DFT results

At the r2SCAN level, the Se_Br defect in a sheet of LaBr2 (1/24 substitution) (remark: doubtful: the cells may differ in a second way, such as a distortion that only some of them made, so their differences needn't come from the stated change) shows a cell parameter a of 4.156 angstrom, a thickness between the outermost atoms of 3.855 angstrom, an average bond length at the dopant site (3 nearest neighbors) of 2.876 angstrom and a relative change in area per atom of 1.083 %.